- Zr4Al3 (Cmmm, No. 65), neutral aluminum antisite on the zirconium site (Al_{Zr}) (8-fold site), 28-site supercell: PBE density of states within about 0.4 eV of the Fermi energy 0.614 states/eV per atom